Computed values

When rhombohedral (H$_{3}$O)$_{2}$TeCl$_{6}$ in R-3 is calculated with DFT-r2SCAN, the mass per unit volume is 2.32 g/cm^3, the ΔE vs. competing phases is 10 meV atom⁻¹ and the cohesive energy (E$_{coh}$) is 2.84 eV atom⁻¹.